Calculated properties

the reactant complex of the gas-phase protolysis In(CH3O)2F + CH3OH → In(CH3O)3 + HF (singlet) was studied in ωB97M-V//ωB97X-D3(BJ) (remark: not checked against measurements), where its enthalpy change from the free reactants at 298 K equals -84.8 kJ mol⁻¹.
Within ωB97M-V//ωB97X-D3(BJ), the reactant complex for abstraction by Cl from Al(N(CH3)2)3 in the gas phase, yielding Al(CH3NCH2)(N(CH3)2)2 and HCl (multiplicity = 2) (remark: not checked against measurements) is found to have an enthalpy change from the free reactants at 298 K of -257.8 kJ mol⁻¹.
the gas-phase Hf(CH3O)4···Zn(C2H5)2 adduct formed prior to ligand exchange to Hf(C2H5)(CH3O)3 and Zn(C2H5)(CH3O) (spin-zero state) was studied in ωB97M-V//ωB97X-D3(BJ) (remark: not checked against measurements), where its enthalpy change from the free reactants at 298 K equals -43.6 kJ mol⁻¹.
Within PW6B95-D3(BJ)//ωB97X-D3(BJ), the reactant complex of the gas-phase reaction Mo(MeCp)(CO)2(NO) + Si(NH2)4 → Mo(NHSi(NH2)3)(CO)2(NO) + MeCpH (singlet; second reactant: a molecular model of an amino group; surface modeled: silicon nitride; MeCpH: 1-methylcyclopentadiene) (remark: not checked against measurements) is found to have an enthalpy change from the free reactants at 298 K of -22.0 kJ mol⁻¹.
the pre-reactive complex of the abstraction Ti(CH3)Cl3 + OH → Ti(CH2)Cl3 + H2O in the gas phase (multiplicity = 2) was studied in PW6B95-D3(BJ)//ωB97X-D3(BJ) (remark: not checked against measurements), where its enthalpy change from the free reactants at 298 K equals -95.8 kJ mol⁻¹.
the reactant complex of the gas-phase ligand exchange IrHF5 + AlH3 → IrH2F4 + AlH2F (quartet) was studied in r²SCAN-D4//ωB97X-D3(BJ) (remark: not checked against measurements; strong spin-orbit coupling is left out), where its enthalpy change from the free reactants at 298 K equals -256.3 kJ mol⁻¹.
the gas-phase CuI···Al(CH3)2Cl adduct formed prior to ligand exchange to CuCl and Al(CH3)2I (spin-zero state) was studied in PW6B95-D3(BJ)//ωB97X-D3(BJ) (remark: not checked against measurements), where its enthalpy change from the free reactants at 298 K equals -122.6 kJ mol⁻¹.
Within PBE0-D3(BJ)//ωB97X-D3(BJ), the reactant complex of the gas-phase abstraction MoHCp(CO)3 + Cl → MoCp(CO)3 + HCl (multiplicity = 2) (remark: not checked against measurements) is found to have an enthalpy change from the free reactants at 298 K of -102.3 kJ mol⁻¹.
Within ωB97M-V//ωB97X-D3(BJ), the reactant complex of the gas-phase protolysis SiH3N(CH3)2 + CH3C(O)OH → SiH2(N(CH3)2)(OC(CH3)(O)) + H2 (spin-zero state) (remark: not checked against measurements) is found to have an enthalpy change from the free reactants at 298 K of -37.1 kJ mol⁻¹.
the product complex of the gas-phase ligand exchange Ta((CH3)3CN)(N(CH3)2)3 + Al(CH3)3 → Ta((CH3)3CN)(N(CH3)2)2(CH3) + Al(N(CH3)2)(CH3)2 (spin-zero state) was studied in PW6B95-D3(BJ)//ωB97X-D3(BJ) (remark: not checked against measurements), where its enthalpy change from the free reactants at 298 K equals -170.3 kJ mol⁻¹.
the pre-reaction complex of the gas-phase oxidative addition Ru(CO)3 + PH3 → RuH(PH2)(CO)3 (spin-zero state) was studied in r²SCAN-D4//ωB97X-D3(BJ) (remark: not checked against measurements), where its enthalpy change from the free reactants at 298 K equals -162.5 kJ mol⁻¹.
the product complex of the gas-phase protolysis Hf(CH3O)4 + CH3SH → Hf(CH3O)3(CH3S) + CH3OH (singlet) was studied in r²SCAN-D4//ωB97X-D3(BJ) (remark: not checked against measurements), where its enthalpy change from the free reactants at 298 K equals -14.5 kJ mol⁻¹.